{"compound": "Sc₂ZrPd₂Pt", "space_group": "Immm, no. 71", "method": "DFT-PBEsol", "remark": "doubtful: the cell and its end members may not have kept one structure", "mixing energy relative to Sc₂ZrPt₃ and Sc₂ZrPd₃ in the Immm structure [meV atom⁻¹]": 10.61}